First-principles data

formula, space group, system, functional, calculated bandgap energy [eV], experiment
(111) face-centered cubic Al surface, -, 9.3 Å film, LDA, 0.00, "bulk Al (Fm-3m): band gap 0 eV (a metal, no gap)"
trigonal ordered In0.5Ga0.5S, "P3m1, trigonal", "two-dimensional crystal, 2 layers", LDA, 1.35, -
orthorhombic ordered Sn0.5Si0.25Ge0.25O2, "Pmmm, orthorhombic", -, HSE06@PBE, 2.98, -
orthorhombic ordered Sn0.5Ge0.5Se, "Pmc2_1, orthorhombic", "two-dimensional crystal, 1 layer", rev-vdW-DF2, 1.03, -